Calculated properties

formula  case  method  remark  height above the topmost non-hydrogen atom of the adsorbate-free surface [Å]
clean (111) surface of iridium  O atom (in C4O4W; bonded to C; O-C 1.18 Å) of reacted W(CO)6 (split into C4O4W (on Ir) and 2 × CO (on Ir)), at a coverage of 0.98/nm²  r2SCAN+rVV10  other products may be lower  2.9